Relaxed structures from a DFT study of these cases:
- bis(ethylcyclopentadienyl)ruthenium adsorbed on a full inhibitor layer of aniline (bound by aniline → C6H6N* + ½ H2; 4.0 per nm²) on Ru(0001), with a quarter layer of O in hcp hollows (2×2)
- the reaction Ru(EtCp)2 → C14H17Ru* + H* (by C-H scission, on the surface's metal atoms; Ru(EtCp)2 = bis(ethylcyclopentadienyl)ruthenium) at a full inhibitor layer of aniline (bound by aniline → C6H6N* + ½ H2; 4.0 per nm²) on Ru(0001), with a quarter layer of O in hcp hollows (2×2)
- the reaction Ru(EtCp)2 → C14H17Ru* + H* (by C-H scission, with the H going to the surface's O; Ru(EtCp)2 = bis(ethylcyclopentadienyl)ruthenium) at a full inhibitor layer of aniline (bound by aniline → C6H6N* + ½ H2; 4.0 per nm²) on Ru(0001), with a quarter layer of O in hcp hollows (2×2)
- the reaction [C6H6N]H* + Ru(EtCp)2 → [C6H6N]Ru(EtCp)* + EtCpH (Ru(EtCp)2 = bis(ethylcyclopentadienyl)ruthenium) at a full inhibitor layer of aniline (bound by aniline → C6H6N* + ½ H2; 4.0 per nm²) on Ru(0001), with a quarter layer of O in hcp hollows (2×2)
- bis(ethylcyclopentadienyl)ruthenium adsorbed on a full inhibitor layer of aniline (bound by aniline → C6H6N* + ½ H2; 4.0 per nm²), less one molecule per cell, on Ru(0001), with a quarter layer of O in hcp hollows (2×2)
- the reaction Ru(EtCp)2 → C14H17Ru* + H* (by C-H scission, on the surface's metal atoms; Ru(EtCp)2 = bis(ethylcyclopentadienyl)ruthenium) at a full inhibitor layer of aniline (bound by aniline → C6H6N* + ½ H2; 4.0 per nm²), less one molecule per cell, on Ru(0001), with a quarter layer of O in hcp hollows (2×2)
- the reaction Ru(EtCp)2 → C14H17Ru* + H* (by C-H scission, with the H going to the surface's O; Ru(EtCp)2 = bis(ethylcyclopentadienyl)ruthenium) at a full inhibitor layer of aniline (bound by aniline → C6H6N* + ½ H2; 4.0 per nm²), less one molecule per cell, on Ru(0001), with a quarter layer of O in hcp hollows (2×2)
- the reaction [C6H6N]H* + Ru(EtCp)2 → [C6H6N]Ru(EtCp)* + EtCpH (Ru(EtCp)2 = bis(ethylcyclopentadienyl)ruthenium) at a full inhibitor layer of aniline (bound by aniline → C6H6N* + ½ H2; 4.0 per nm²), less one molecule per cell, on Ru(0001), with a quarter layer of O in hcp hollows (2×2)

They can include metastable forms and reference structures, such as a clean host or a free molecule. Learned potentials proposed many of the starting structures, and made any amorphous part.

A slab (C50H54N6O7Ru113), relaxed in r2SCAN+rVV10 with the first 56 atoms held:
230
Lattice="14.2712 0 0 -7.1356 12.3592 0 0 0 30" pbc="T T F"
Ru 4.077 0.589 6
Ru 11.213 0.589 6
Ru -0.51 1.471 6
Ru 6.626 1.471 6
Ru 2.039 2.354 6
Ru 9.174 2.354 6
Ru 4.587 3.237 6
Ru 11.723 3.237 6
Ru 0 4.12 6
Ru 7.136 4.12 6
Ru 2.548 5.003 6
Ru 9.684 5.003 6
Ru -2.039 5.885 6
Ru 5.097 5.885 6
Ru 0.51 6.768 6
Ru 7.645 6.768 6
Ru -4.078 7.651 6
Ru 3.058 7.651 6
Ru -1.529 8.534 6
Ru 5.607 8.534 6
Ru 1.019 9.417 6
Ru 8.155 9.417 6
Ru -3.568 10.299 6
Ru 3.568 10.299 6
Ru -1.019 11.182 6
Ru 6.116 11.182 6
Ru -5.606 12.065 6
Ru 1.529 12.065 6
Ru 5.606 0.294 8.126
Ru 12.742 0.294 8.126
Ru 1.019 1.177 8.126
Ru 8.155 1.177 8.126
Ru 3.568 2.06 8.126
Ru 10.703 2.06 8.126
Ru -1.019 2.943 8.126
Ru 6.116 2.943 8.126
Ru 1.529 3.826 8.126
Ru 8.665 3.826 8.126
Ru 4.078 4.708 8.126
Ru 11.213 4.708 8.126
Ru -0.51 5.591 8.126
Ru 6.626 5.591 8.126
Ru 2.039 6.474 8.126
Ru 9.174 6.474 8.126
Ru -2.549 7.357 8.126
Ru 4.587 7.357 8.126
Ru 0 8.239 8.126
Ru 7.136 8.239 8.126
Ru -4.587 9.122 8.126
Ru 2.548 9.122 8.126
Ru -2.039 10.005 8.126
Ru 5.097 10.005 8.126
Ru 0.51 10.888 8.126
Ru 7.645 10.888 8.126
Ru -4.077 11.771 8.126
Ru 3.058 11.771 8.126
Ru 4.088 0.589 10.228
Ru 11.192 0.61 10.246
Ru -0.51 1.51 10.232
Ru 9.173 2.349 10.24
Ru 0.013 4.116 10.229
Ru -2.045 5.908 10.239
Ru 5.095 5.88 10.223
Ru 0.511 6.789 10.238
Ru -4.077 7.641 10.227
Ru 1.028 9.408 10.228
Ru 3.572 10.269 10.242
Ru 6.125 11.174 10.228
Ru -5.609 12.035 10.241
Ru 6.625 1.459 10.288
Ru 2.067 2.379 10.285
Ru 4.59 3.211 10.284
Ru 11.732 3.197 10.267
Ru 7.137 4.127 10.278
Ru 2.549 4.979 10.264
Ru 9.653 4.996 10.273
Ru 7.649 6.738 10.265
Ru 3.067 7.672 10.262
Ru -1.524 8.501 10.268
Ru 5.585 8.554 10.26
Ru 8.173 9.439 10.265
Ru -3.583 10.27 10.251
Ru -1.004 11.201 10.264
Ru 1.51 12.072 10.27
Ru 12.747 0.304 12.236
Ru -0.505 5.586 12.229
Ru 1.029 1.147 12.296
Ru 4.077 4.706 12.297
Ru 11.235 4.711 12.297
Ru 9.134 6.428 12.342
Ru 2.063 6.483 12.322
Ru 4.562 7.424 12.313
Ru 7.12 8.236 12.3
Ru -2.024 10.023 12.286
Ru -4.073 11.755 12.258
Ru 3.054 11.758 12.319
Ru 5.705 0.264 12.362
Ru 8.107 1.09 12.363
Ru 10.815 2.031 12.424
Ru 3.543 2.132 12.446
Ru -1.081 2.882 12.394
Ru 6.135 2.916 12.442
Ru 1.645 3.8 12.442
Ru 8.626 3.888 12.362
Ru 6.683 5.589 12.362
Ru -2.456 7.337 12.399
Ru -0.07 8.156 12.368
Ru 2.6 9.12 12.418
Ru -4.617 9.204 12.385
Ru 5.031 9.975 12.423
Ru 7.76 10.867 12.408
Ru 0.468 10.969 12.35
O 4.094 0.493 13.531
O 9.14 2.32 13.479
O 0.011 4.197 13.542
H 8.118 5.322 13.515
O 5.051 5.955 13.522
O -4.094 7.622 13.515
O 0.95 9.404 13.529
O 6.137 11.252 13.517
N 3.532 10.389 13.73
H 0.254 1.603 13.865
H 6.499 8.697 14.03
N 12.087 2.359 14.137
H 10.549 4.598 14.066
N -1.21 7.583 14.085
H -2.761 9.809 14.115
N -5.457 10.163 14.118
N 2.617 3.007 14.177
H -0.997 6.68 14.505
H 12.38 1.502 14.602
C 6.032 2.791 14.571
H 0.896 5.907 14.555
N 1.696 6.539 14.569
H 1.344 7.498 14.57
H -4.88 10.87 14.571
C 1.003 1.252 14.67
H 3.257 3.63 14.67
C 11.445 4.617 14.757
C 7.298 8.384 14.771
C -2.033 9.71 14.95
C 1.972 2.178 15.096
C 12.093 3.408 15.058
H 5.735 4.949 15.087
C -1.323 8.52 15.117
C 8.349 9.26 15.074
C 3.485 10.482 15.125
H 6.094 0.629 15.193
H 1.375 10.919 15.224
H 6.817 12.023 15.236
H 9.84 2.844 15.331
C 5.694 3.926 15.4
H 6.07 6.777 15.438
H 3.889 7.806 15.437
H 5.581 10.108 15.39
C 5.875 1.654 15.458
H -3.396 6.557 15.464
C 0.442 0.35 15.582
C -2.832 5.657 15.686
C 6.91 7.41 15.683
C 2.387 6.325 15.808
C 2.278 10.747 15.795
H -2.69 11.544 15.837
C 4.648 10.305 15.892
C -2.121 10.633 15.987
C 3.479 7.108 16.158
C 9.427 2.97 16.308
C -1.517 3.275 16.282
C -0.688 8.275 16.34
C 8.977 9.151 16.321
H 0.997 4.811 16.43
C 2.274 2.226 16.46
H -1.008 2.346 16.514
Ru 7.274 2.929 16.509
H 9.085 5.178 16.505
H -0.122 7.362 16.478
H -4.48 9.823 16.565
C 5.338 2.071 16.732
C 5.227 3.498 16.676
C 1.849 5.42 16.719
H 2.978 2.966 16.805
C 0.807 0.366 16.917
C 8.992 4.186 16.913
C -2.183 5.511 16.905
C 7.558 7.285 16.902
H 9.291 0.847 16.971
C 9.085 1.888 17.161
C -1.532 4.315 17.197
C 8.585 8.171 17.221
C -1.525 10.356 17.212
C 2.247 10.784 17.181
C 4.605 10.377 17.276
C 1.697 1.341 17.357
C 4.002 7.011 17.44
C -0.808 9.177 17.381
H 4.868 4.147 17.461
H -2.219 6.311 17.633
H 7.251 6.512 17.596
H -6.774 12.021 17.61
H 4.143 0.565 17.665
H 4.841 7.638 17.714
H 1.301 10.981 17.672
H 5.522 10.231 17.839
C 4.975 1.232 17.917
C 3.402 10.603 17.934
C 2.378 5.331 18
H -1.631 11.042 18.038
H 5.825 0.591 18.158
C 8.374 3.842 18.154
H -1.04 4.185 18.155
H 9.093 8.096 18.177
C 8.434 2.419 18.316
H -0.329 8.96 18.329
H 1.946 1.413 18.409
C 3.449 6.135 18.369
H 1.943 4.634 18.708
H 7.935 4.529 18.865
H 3.709 2.651 18.977
H 3.363 10.641 19.017
C 4.607 2.053 19.146
H 7.626 0.687 19.262
H 5.41 2.745 19.402
H 3.858 6.075 19.371
C 8.093 1.637 19.542
H 10.074 0.791 19.785
H 4.423 1.408 20.008
H 7.364 2.181 20.148
C 9.347 1.355 20.373
H 9.823 2.288 20.682
H 9.106 0.78 21.27

A slab (C36H36N6O7Ru112), relaxed in r2SCAN+rVV10 with the first 56 atoms held:
197
Lattice="14.2712 0 0 -7.1356 12.3592 0 0 0 27.5" pbc="T T F"
Ru 4.077 0.589 6
Ru 11.213 0.589 6
Ru -0.51 1.471 6
Ru 6.626 1.471 6
Ru 2.039 2.354 6
Ru 9.174 2.354 6
Ru 4.587 3.237 6
Ru 11.723 3.237 6
Ru 0 4.12 6
Ru 7.136 4.12 6
Ru 2.548 5.003 6
Ru 9.684 5.003 6
Ru -2.039 5.885 6
Ru 5.097 5.885 6
Ru 0.51 6.768 6
Ru 7.645 6.768 6
Ru -4.078 7.651 6
Ru 3.058 7.651 6
Ru -1.529 8.534 6
Ru 5.607 8.534 6
Ru 1.019 9.417 6
Ru 8.155 9.417 6
Ru -3.568 10.299 6
Ru 3.568 10.299 6
Ru -1.019 11.182 6
Ru 6.116 11.182 6
Ru -5.606 12.065 6
Ru 1.529 12.065 6
Ru 5.606 0.294 8.126
Ru 12.742 0.294 8.126
Ru 1.019 1.177 8.126
Ru 8.155 1.177 8.126
Ru 3.568 2.06 8.126
Ru 10.703 2.06 8.126
Ru -1.019 2.943 8.126
Ru 6.116 2.943 8.126
Ru 1.529 3.826 8.126
Ru 8.665 3.826 8.126
Ru 4.078 4.708 8.126
Ru 11.213 4.708 8.126
Ru -0.51 5.591 8.126
Ru 6.626 5.591 8.126
Ru 2.039 6.474 8.126
Ru 9.174 6.474 8.126
Ru -2.549 7.357 8.126
Ru 4.587 7.357 8.126
Ru 0 8.239 8.126
Ru 7.136 8.239 8.126
Ru -4.587 9.122 8.126
Ru 2.548 9.122 8.126
Ru -2.039 10.005 8.126
Ru 5.097 10.005 8.126
Ru 0.51 10.888 8.126
Ru 7.645 10.888 8.126
Ru -4.077 11.771 8.126
Ru 3.058 11.771 8.126
Ru 4.09 0.582 10.223
Ru 11.199 0.613 10.245
Ru -0.513 1.512 10.246
Ru 9.173 2.347 10.223
Ru 0.009 4.117 10.239
Ru 5.097 5.885 10.218
Ru 0.505 6.788 10.248
Ru -4.075 7.641 10.23
Ru 1.031 9.403 10.243
Ru 3.577 10.26 10.246
Ru 6.126 11.174 10.235
Ru 6.637 1.441 10.264
Ru 2.062 2.379 10.28
Ru 4.57 3.225 10.255
Ru 11.725 3.197 10.277
Ru 7.151 4.143 10.26
Ru 2.541 4.979 10.262
Ru 9.655 4.997 10.27
Ru -2.045 5.905 10.252
Ru 7.649 6.737 10.263
Ru 3.07 7.669 10.273
Ru -1.521 8.5 10.274
Ru 5.582 8.549 10.274
Ru 8.173 9.444 10.271
Ru -3.587 10.278 10.252
Ru -1.001 11.203 10.259
Ru -5.613 12.04 10.259
Ru 1.511 12.074 10.257
Ru 12.755 0.302 12.249
Ru 1.021 1.159 12.3
Ru 6.13 2.942 12.259
Ru 4.086 4.707 12.283
Ru 11.207 4.71 12.303
Ru -0.51 5.585 12.251
Ru 9.108 6.402 12.337
Ru 2.052 6.483 12.332
Ru 4.573 7.389 12.34
Ru 7.128 8.222 12.304
Ru -2.021 10.03 12.291
Ru 0.48 10.97 12.35
Ru -4.066 11.767 12.269
Ru 3.058 11.757 12.297
Ru 5.725 0.285 12.361
Ru 8.108 1.108 12.359
Ru 10.789 2.024 12.439
Ru 3.573 2.143 12.408
Ru -1.097 2.874 12.417
Ru 8.607 3.903 12.352
Ru 6.718 5.563 12.363
Ru -2.451 7.334 12.409
Ru -0.069 8.158 12.387
Ru 2.621 9.114 12.437
Ru -4.616 9.207 12.38
Ru 5.056 9.983 12.439
Ru 7.758 10.869 12.44
Ru 1.647 3.791 12.453
O 4.131 0.537 13.524
O 9.102 2.363 13.519
O -4.114 7.597 13.494
O 0.971 9.418 13.537
O -0.001 4.184 13.558
O 5.108 5.871 13.551
O 6.149 11.273 13.563
N 3.552 10.418 13.719
H 0.375 1.697 14.11
N 12.027 2.31 14.147
N 2.718 3.024 14.142
H 10.384 4.475 14.072
N -1.246 7.613 14.131
H 6.526 8.6 14.08
H -2.803 9.825 14.06
N -5.462 10.126 14.133
H 12.324 1.448 14.601
H 3.361 3.669 14.596
H 0.9 5.868 14.6
N 1.685 6.517 14.569
H -1.046 6.731 14.599
H 1.327 7.472 14.618
H -4.883 10.824 14.598
C 1.13 1.317 14.839
C 11.224 4.505 14.816
C 7.368 8.27 14.762
C -1.955 9.841 14.795
H 1.606 11.656 15.018
C 2.285 2.073 15.07
C 11.943 3.334 15.093
C -1.296 8.638 15.079
C 8.406 9.165 15.062
C 3.536 10.706 15.085
H 6.293 6.517 15.347
H 3.652 8.07 15.433
H -2.401 11.839 15.425
H -3.637 6.451 15.485
H 5.462 9.841 15.486
H 6.971 12.113 15.534
C 7.1 7.191 15.604
C 2.448 11.393 15.649
C 0.736 0.323 15.736
C -3.05 5.57 15.716
C 2.524 6.271 15.701
C -1.877 10.923 15.671
C 4.622 10.375 15.91
C 3.494 7.197 16.058
C 3.049 1.802 16.213
H 1.513 4.447 16.215
C -1.619 3.249 16.297
C -0.589 8.531 16.284
C -5.149 8.992 16.254
H 3.963 2.362 16.379
H -1.054 2.349 16.518
C 2.297 5.146 16.489
H -0.078 7.603 16.527
H -4.335 9.671 16.487
C 7.84 7.007 16.762
C -1.142 10.815 16.842
C 1.495 0.07 16.87
C -2.319 5.486 16.893
C 2.468 11.756 16.986
C 2.652 0.815 17.101
C 8.834 7.926 17.093
C -0.511 9.611 17.149
C -1.613 4.317 17.18
C 4.23 7.004 17.217
C 4.631 10.747 17.246
H 7.635 6.162 17.407
H 1.625 12.302 17.394
H 4.973 7.74 17.499
H -1.066 11.66 17.516
C 3.056 4.949 17.637
H -2.316 6.315 17.59
H -5.947 11.658 17.566
C 3.559 11.446 17.793
H 5.489 10.492 17.86
H 3.258 0.614 17.978
C 4.022 5.877 18.006
H 9.407 7.799 18.005
H -1.05 4.238 18.104
H 0.066 9.517 18.062
H 2.873 4.073 18.249
H 3.572 11.746 18.834
H 4.601 5.731 18.91

A slab (C50H54N6O7Ru113), relaxed in r2SCAN+rVV10 with the first 56 atoms held:
230
Lattice="14.2712 0 0 -7.1356 12.3592 0 0 0 30" pbc="T T F"
Ru 4.077 0.589 6
Ru 11.213 0.589 6
Ru -0.51 1.471 6
Ru 6.626 1.471 6
Ru 2.039 2.354 6
Ru 9.174 2.354 6
Ru 4.587 3.237 6
Ru 11.723 3.237 6
Ru 0 4.12 6
Ru 7.136 4.12 6
Ru 2.548 5.003 6
Ru 9.684 5.003 6
Ru -2.039 5.885 6
Ru 5.097 5.885 6
Ru 0.51 6.768 6
Ru 7.645 6.768 6
Ru -4.078 7.651 6
Ru 3.058 7.651 6
Ru -1.529 8.534 6
Ru 5.607 8.534 6
Ru 1.019 9.417 6
Ru 8.155 9.417 6
Ru -3.568 10.299 6
Ru 3.568 10.299 6
Ru -1.019 11.182 6
Ru 6.116 11.182 6
Ru -5.606 12.065 6
Ru 1.529 12.065 6
Ru 5.606 0.294 8.126
Ru 12.742 0.294 8.126
Ru 1.019 1.177 8.126
Ru 8.155 1.177 8.126
Ru 3.568 2.06 8.126
Ru 10.703 2.06 8.126
Ru -1.019 2.943 8.126
Ru 6.116 2.943 8.126
Ru 1.529 3.826 8.126
Ru 8.665 3.826 8.126
Ru 4.078 4.708 8.126
Ru 11.213 4.708 8.126
Ru -0.51 5.591 8.126
Ru 6.626 5.591 8.126
Ru 2.039 6.474 8.126
Ru 9.174 6.474 8.126
Ru -2.549 7.357 8.126
Ru 4.587 7.357 8.126
Ru 0 8.239 8.126
Ru 7.136 8.239 8.126
Ru -4.587 9.122 8.126
Ru 2.548 9.122 8.126
Ru -2.039 10.005 8.126
Ru 5.097 10.005 8.126
Ru 0.51 10.888 8.126
Ru 7.645 10.888 8.126
Ru -4.077 11.771 8.126
Ru 3.058 11.771 8.126
Ru 4.087 0.59 10.23
Ru 11.2 0.603 10.249
Ru -0.509 1.508 10.241
Ru 9.176 2.347 10.235
Ru 0.005 4.121 10.236
Ru 9.659 5.008 10.242
Ru -2.037 5.905 10.248
Ru 5.098 5.883 10.218
Ru -4.072 7.646 10.224
Ru 1.025 9.4 10.236
Ru 3.576 10.269 10.249
Ru 6.131 11.171 10.233
Ru 6.627 1.453 10.259
Ru 2.063 2.383 10.279
Ru 4.584 3.216 10.263
Ru 11.733 3.187 10.263
Ru 7.135 4.136 10.254
Ru 2.541 4.983 10.259
Ru 7.651 6.747 10.259
Ru 0.502 6.79 10.254
Ru 3.064 7.671 10.271
Ru -1.522 8.498 10.277
Ru 5.578 8.556 10.265
Ru 8.178 9.439 10.276
Ru -3.587 10.274 10.258
Ru -1.009 11.202 10.262
Ru -5.602 12.033 10.252
Ru 1.518 12.074 10.257
Ru 12.764 0.295 12.245
Ru 8.102 1.094 12.339
Ru 1.041 1.151 12.294
Ru 8.629 3.925 12.299
Ru 4.081 4.707 12.281
Ru 11.205 4.704 12.265
Ru -0.509 5.595 12.264
Ru 6.71 5.583 12.348
Ru 9.127 6.399 12.319
Ru 2.05 6.474 12.323
Ru 4.575 7.408 12.32
Ru 7.1 8.248 12.306
Ru -2.046 10.017 12.302
Ru 0.484 10.983 12.33
Ru -4.066 11.758 12.274
Ru 3.06 11.755 12.33
Ru 5.711 0.292 12.359
Ru 10.827 2.006 12.447
Ru 3.546 2.149 12.423
Ru -1.091 2.883 12.411
Ru 6.17 2.952 12.375
Ru 1.633 3.81 12.423
Ru -2.454 7.325 12.41
Ru -0.077 8.162 12.405
Ru 2.615 9.126 12.43
Ru -4.605 9.183 12.417
Ru 5.058 9.97 12.442
Ru 7.786 10.863 12.422
O 4.124 0.543 13.529
O -0.016 4.169 13.534
O 5.093 5.892 13.532
O -4.108 7.56 13.524
O 0.945 9.454 13.521
O 6.189 11.252 13.539
O 9.129 2.396 13.597
N 3.542 10.351 13.76
H 7.641 7.546 13.934
H 0.36 1.569 13.97
H 10.453 4.539 14.038
H -1.317 10.404 13.988
N 2.645 3.118 14.137
N -5.458 10.073 14.143
N 12.06 2.317 14.15
N -1.233 7.637 14.154
C 6.348 3.135 14.479
H 12.412 1.458 14.565
H 8.814 2.328 14.566
H 3.268 3.795 14.576
H -1.05 6.743 14.606
N 2.031 6.737 14.614
H 1.198 7.322 14.557
H 2.824 7.379 14.599
H -4.851 10.743 14.613
C 7.26 8.291 14.718
C 1.074 1.388 14.828
H 8.093 4.536 14.821
C -1.94 9.886 14.781
C 11.066 4.397 14.958
H 9.75 0.576 15.103
C 2.056 2.341 15.131
C -1.686 8.546 15.112
C 8.066 9.379 15.091
C 11.785 3.217 15.183
C 7.261 3.976 15.233
C 3.572 10.371 15.16
H 0.308 11.579 15.174
H 5.147 11.803 15.246
H 4.647 1.935 15.29
H 5.823 6.845 15.329
H 1.886 9.081 15.445
H -2.663 11.789 15.439
C 5.43 2.651 15.477
H 7.004 12.136 15.547
C 6.391 7.712 15.644
H 0.038 5.246 15.682
C -2.513 10.751 15.714
C 0.599 0.529 15.814
H 10.206 6.173 15.774
C 4.481 11.199 15.838
C 9.041 0.593 15.917
C 2.026 6.057 15.871
C 2.673 9.627 15.938
C 10.78 5.277 15.991
C 0.689 12.212 15.962
Ru 7.366 1.994 16.184
C 0.883 5.414 16.341
H 4.029 6.67 16.314
C -1.944 8.126 16.423
C 8.058 9.782 16.43
C 2.465 2.469 16.462
C 12.216 2.945 16.487
C 6.867 4.084 16.603
H 12.785 2.041 16.68
H 3.165 3.254 16.716
C 5.712 3.257 16.75
C 3.148 6.165 16.691
H -1.702 7.109 16.706
H -5.539 10.568 16.738
C 6.317 8.193 16.942
C -2.831 10.298 16.987
C 1.051 0.638 17.125
C 7.227 0.083 17.232
C 9.202 1.266 17.165
H 7.618 5.962 17.234
C 4.521 11.242 17.219
C 11.192 4.983 17.287
C -2.517 8.988 17.344
C 7.188 9.204 17.34
C 2.715 9.677 17.325
C 1.965 1.635 17.447
H 10.035 1.893 17.437
C 11.898 3.809 17.526
C 7.557 4.941 17.624
H -0.839 12.017 17.578
H 5.17 3.086 17.67
H 8.591 4.602 17.719
C 0.849 4.958 17.652
H 5.621 7.761 17.652
H -3.278 10.975 17.707
H 5.24 11.893 17.706
H 1.995 9.096 17.891
H -6.468 12.329 17.887
C 8.081 0.951 17.988
H -0.043 4.464 18.009
C 3.101 5.702 17.998
C 3.645 10.473 17.98
H 10.95 5.656 18.101
H -2.719 8.635 18.349
H 7.181 9.552 18.368
H 2.288 1.772 18.474
H 12.201 3.556 18.537
C 1.944 5.116 18.493
H 3.963 5.829 18.64
H 5.891 5.404 18.925
C 6.888 4.969 18.989
H 3.673 10.512 19.062
C 7.894 1.323 19.428
H 9.038 3.17 19.367
H 6.786 3.968 19.411
H 1.9 4.77 19.519
H 6.901 1.758 19.573
H 7.469 5.57 19.691
H 9.951 1.773 19.933
H 7.901 0.397 20.016
C 8.972 2.258 19.962
H 8.767 2.541 20.996

A slab (C50H54N6O7Ru113), relaxed in r2SCAN+rVV10 with the first 56 atoms held:
230
Lattice="14.2712 0 0 -7.1356 12.3592 0 0 0 30" pbc="T T F"
Ru 4.077 0.589 6
Ru 11.213 0.589 6
Ru -0.51 1.471 6
Ru 6.626 1.471 6
Ru 2.039 2.354 6
Ru 9.174 2.354 6
Ru 4.587 3.237 6
Ru 11.723 3.237 6
Ru 0 4.12 6
Ru 7.136 4.12 6
Ru 2.548 5.003 6
Ru 9.684 5.003 6
Ru -2.039 5.885 6
Ru 5.097 5.885 6
Ru 0.51 6.768 6
Ru 7.645 6.768 6
Ru -4.078 7.651 6
Ru 3.058 7.651 6
Ru -1.529 8.534 6
Ru 5.607 8.534 6
Ru 1.019 9.417 6
Ru 8.155 9.417 6
Ru -3.568 10.299 6
Ru 3.568 10.299 6
Ru -1.019 11.182 6
Ru 6.116 11.182 6
Ru -5.606 12.065 6
Ru 1.529 12.065 6
Ru 5.606 0.294 8.126
Ru 12.742 0.294 8.126
Ru 1.019 1.177 8.126
Ru 8.155 1.177 8.126
Ru 3.568 2.06 8.126
Ru 10.703 2.06 8.126
Ru -1.019 2.943 8.126
Ru 6.116 2.943 8.126
Ru 1.529 3.826 8.126
Ru 8.665 3.826 8.126
Ru 4.078 4.708 8.126
Ru 11.213 4.708 8.126
Ru -0.51 5.591 8.126
Ru 6.626 5.591 8.126
Ru 2.039 6.474 8.126
Ru 9.174 6.474 8.126
Ru -2.549 7.357 8.126
Ru 4.587 7.357 8.126
Ru 0 8.239 8.126
Ru 7.136 8.239 8.126
Ru -4.587 9.122 8.126
Ru 2.548 9.122 8.126
Ru -2.039 10.005 8.126
Ru 5.097 10.005 8.126
Ru 0.51 10.888 8.126
Ru 7.645 10.888 8.126
Ru -4.077 11.771 8.126
Ru 3.058 11.771 8.126
Ru 4.089 0.589 10.22
Ru -0.516 1.511 10.248
Ru 9.18 2.346 10.239
Ru 0.007 4.123 10.233
Ru 9.656 5.004 10.246
Ru 5.097 5.883 10.217
Ru -4.071 7.643 10.223
Ru 1.026 9.401 10.237
Ru -3.587 10.269 10.25
Ru 3.575 10.27 10.247
Ru 6.13 11.174 10.239
Ru -5.612 12.036 10.247
Ru 11.205 0.608 10.255
Ru 6.628 1.453 10.259
Ru 2.059 2.385 10.273
Ru 4.587 3.218 10.26
Ru 11.731 3.191 10.271
Ru 7.136 4.134 10.255
Ru 2.541 4.982 10.259
Ru -2.036 5.902 10.251
Ru 7.65 6.746 10.261
Ru 0.501 6.79 10.254
Ru 3.066 7.673 10.27
Ru -1.521 8.498 10.276
Ru 5.58 8.554 10.263
Ru 8.179 9.435 10.272
Ru -1.006 11.201 10.259
Ru 1.517 12.073 10.257
Ru -4.062 11.748 12.249
Ru 12.765 0.307 12.262
Ru 8.105 1.101 12.342
Ru 1.015 1.176 12.299
Ru 8.621 3.916 12.307
Ru 4.081 4.707 12.28
Ru 11.197 4.708 12.274
Ru -0.504 5.595 12.268
Ru 9.123 6.397 12.32
Ru 2.05 6.471 12.318
Ru 4.577 7.406 12.32
Ru 7.102 8.247 12.305
Ru -2.049 10.019 12.301
Ru 0.487 10.978 12.334
Ru 3.062 11.76 12.325
Ru 5.721 0.286 12.355
Ru 3.551 2.139 12.404
Ru -1.075 2.894 12.424
Ru 6.156 2.945 12.377
Ru 1.642 3.806 12.426
Ru 6.709 5.579 12.351
Ru -2.451 7.326 12.406
Ru -0.073 8.166 12.41
Ru 2.616 9.129 12.432
Ru -4.605 9.181 12.412
Ru 5.06 9.969 12.432
Ru 7.782 10.853 12.411
Ru 10.834 2.012 12.477
O 4.123 0.522 13.506
O 0.007 4.183 13.544
O 5.094 5.892 13.535
O -4.108 7.56 13.517
O 0.953 9.456 13.531
O 6.186 11.236 13.533
O 9.113 2.395 13.635
N 3.549 10.365 13.749
H 1.598 0.522 13.89
H 10.37 4.523 13.997
H 7.675 7.567 13.951
H -1.329 10.424 13.985
N 2.678 3.064 14.122
N -5.437 10.08 14.142
N 12.094 2.391 14.161
N -1.243 7.65 14.154
C 6.22 3.074 14.491
H 2.822 7.365 14.544
H 12.519 1.576 14.597
H 8.771 2.363 14.589
H 3.285 3.74 14.583
N 2.025 6.733 14.624
H -1.067 6.755 14.604
H 1.192 7.317 14.563
H -4.805 10.728 14.61
C 1.241 1.202 14.739
C 7.281 8.309 14.723
C -1.979 9.895 14.755
H 1.733 12.292 14.786
C 11.025 4.459 14.902
H 7.816 4.612 14.932
C 2 2.33 15.091
C -1.711 8.56 15.102
C 8.073 9.406 15.094
C 3.586 10.414 15.147
H 4.587 1.714 15.205
C 11.818 3.334 15.155
H 5.02 11.997 15.214
C 7.018 3.976 15.301
H 5.817 6.892 15.304
C 5.31 2.476 15.44
H 2.017 8.992 15.446
H -2.731 11.791 15.399
H 7.125 11.975 15.424
C 6.373 7.762 15.626
C 0.54 0.499 15.717
H 10.048 6.193 15.682
C -2.577 10.755 15.68
C 8.608 0.283 15.775
C 4.413 11.334 15.809
C 10.679 5.341 15.918
C 2.066 6.12 15.909
C 2.752 9.607 15.934
H -0.038 5.668 15.997
H 4.187 6.334 16.071
Ru 7.284 1.995 16.207
H 10.237 1.746 16.256
H -0.341 11.439 16.252
C 2.074 2.693 16.439
C -1.975 8.149 16.415
C 8.013 9.85 16.42
C 9.323 1.254 16.542
C 12.294 3.143 16.457
C 0.896 5.712 16.546
C 0.37 12.193 16.547
C 3.28 6.053 16.589
H 12.932 2.292 16.665
C 5.485 3.06 16.733
H 2.682 3.542 16.717
C 6.562 3.997 16.66
H -1.732 7.137 16.708
H -5.607 10.653 16.735
C 6.233 8.293 16.898
C -2.895 10.312 16.955
C 0.618 0.874 17.053
C 11.112 5.108 17.218
C 4.435 11.403 17.191
C -2.564 9.011 17.326
C 7.092 9.311 17.303
C 2.781 9.679 17.319
C 1.405 1.965 17.409
C 11.922 4.005 17.477
H 4.919 2.807 17.619
H 8.144 5.059 17.576
H 6.604 5.869 17.649
H 5.481 7.908 17.578
C 7.077 4.886 17.747
H -3.356 10.988 17.667
H 5.07 12.139 17.671
H 0.102 0.293 17.809
C 7.524 0.518 17.802
C 8.661 1.391 17.796
C 0.934 5.348 17.884
C 3.312 5.669 17.922
H 2.114 9.044 17.893
H 10.816 5.776 18.019
C 3.631 10.569 17.962
H -2.766 8.663 18.333
H 7.031 9.701 18.313
H 1.497 2.26 18.448
H 0.014 5.053 18.373
H 4.261 5.645 18.444
H -2.011 3.804 18.488
H 5.569 0.176 18.553
H 8.974 2.032 18.606
C 2.134 5.343 18.586
C 6.589 0.259 18.938
H -0.22 10.477 19.002
H 3.646 10.636 19.043
C 6.854 4.359 19.158
H 7.358 3.404 19.302
H 5.793 4.202 19.366
H 6.599 1.109 19.626
H 2.154 5.071 19.635
C -0.176 11.332 19.68
H 7.234 5.065 19.899
H 0.84 11.391 20.075
H -0.858 11.145 20.512
